First-principles data

With r2SCAN+SOC, we obtain for rhombohedral KCsBr2 (R-3m, No. 166) a hole effective mass (harmonic mean over directions) of 1.536 m_0.
With DFT-r2SCAN, we obtain for rhombohedral In2Cd2O5 (R3m, No. 160) a lowest ω_opt(Γ) (< 0 if imaginary) of 37.11 cm⁻¹.
Calculations on cubic InCuPtSc (F-43m, No. 216) with optB88-vdW yield a density of states N(E) averaged over approximately EF ± 0.2 eV of 0.547 states/eV per atom and a mean Fermi speed of 5.489 10⁵ m/s.
Calculations on rhombohedral IrLiS2 (R-3m, No. 166) with MACE-MPA-0+D3(BJ) (machine-learned potential) yield an atomic volume of 15.9 Å3/atom.
Calculations on monoclinic Sc2SSeTe (P21/m, No. 11) with r2SCAN+D3(BJ) (remark: without LO-TO splitting) yield an ω_max(Γ) of 333 cm⁻¹.
With DFT-PBEsol, we obtain for LaAg4Al2 (I4/mmm) a lowest ω_opt(Γ) (< 0 if imaginary) of 44.89 cm⁻¹, a ρab (phonon-limited, 300 K) of 23.12 μΩ·cm, an e-ph resistivity at room temperature (I ∥ c) of 17.79 μΩ·cm, an EPC constant λ of 0.385 and an electronic mean free path ℓ at room temperature of 7.811 nm.
With DFT-r2SCAN, we obtain for monoclinic Cd2Hg2Se3Te (Pm, No. 6) (biaxially strained by +1.5% in the (100) plane, cell otherwise fixed) (remark: without LO-TO splitting) an ω_max(Γ) of 175 cm⁻¹.
With DFT-PBEsol, we obtain for CsAuZnTeSe (C2/m) a hole effective mass (harmonic mean over directions) of 0.668 m_0, a VRH shear modulus G of 8.05 GPa, an E_VRH of 21.34 GPa, a highest zone-center phonon frequency of the computed cell of 225.9 cm⁻¹, a mixing energy relative to CsAuZnSe2 and CsAuZnTe2 in the Cmme structure of 4.946 meV/atom and a VRH Poisson's ratio of 0.325.
Calculations on TaMo2SiC4 (P3m1) with DFT-r2SCAN (remark: doubtful: two programs disagree under PBEsol) yield a c of 10.15 angstrom.
Calculations on rhombohedral AgLi3Cl4 (R3m, No. 160) with DFT-PBEsol yield an atomic volume of 21.4 Å3/atom.
With DFT-HSE06, we obtain for tetragonal CuTa2 (I4/mmm, No. 139) an E_f of 0.11 eV/atom.
Calculations on monoclinic ZrCaGeO5 (C2/c, No. 15) (biaxial ε∥ = +1.6%, (001) plane) with DFT-HSE06 yield a calculated min. direct gap of 5.552 eV.
With r2SCAN+D3(BJ)-ATM, we obtain for trigonal InGeO3 (P-31m, No. 162) an E_f of -1.69 eV/atom.
With TASK, we obtain for monoclinic RbHI2 (C2/c, No. 15) a hole effective mass (harmonic mean over directions) of 0.963 m_0.
With DFT-r2SCAN, we obtain for cubic Zn4TaZr (F-43m, No. 216) a lowest ω_opt(Γ) (< 0 if imaginary) of 100.7 cm⁻¹.
With DFT-PBEsol, we obtain for hexagonal IrTiAs (P-62m, No. 189) an elastic tensor component C33 of 275.5 GPa, an elastic tensor component C44 of 72.42 GPa, a VRH Poisson's ratio of 0.340, an aggregate compressional wave velocity VP of 5.228 km/s, a polycrystalline shear wave velocity of 2.575 km/s and a Debye temperature from elastic constants of 349.1 K.
With DFT-HSE06, we obtain for tetragonal Al2Ta (P4/mmm, No. 123) a calculated band-gap energy of 0.00 eV.
With DFT-HSE06, we obtain for orthorhombic HgBeS2 (Pmn21, No. 31) an electron effective mass of 0.25 m_0.
With PBEsol+D3, we obtain for Ba4Bi2O (I4/mmm) an atomic volume of 35.5 Å3/atom.
With r2SCAN+D3(BJ), we obtain for rhombohedral TaAu3SeTe3 (R3m, No. 160) a hole effective mass (harmonic mean over directions) of 0.298 m_0.
With rigid-ion Morse (force field), we obtain for Sr3Sc4O9 (R-3) (remark: without LO-TO splitting) an ω_max(Γ) of 854 cm⁻¹.
With DFT-r2SCAN, we obtain for orthorhombic Ga4Cu2YCa (Amm2, No. 38) an intrinsic resistivity at 300 K of 23.6 μΩ·cm.
With DFT-HSE06, we obtain for TaAu (P4/nmm) (remark: doubtful: it includes the strain energy of another functional's geometry) an E_f of -0.08 eV/atom.
With rVV10, we obtain for AlGeTe3 (P-31m) a VRH shear modulus G of 14.43 GPa, an E_VRH of 37.14 GPa, an elastic tensor component C11 of 82.49 GPa, an elastic tensor component C12 of 26.68 GPa and an elastic tensor component C13 of 10.93 GPa.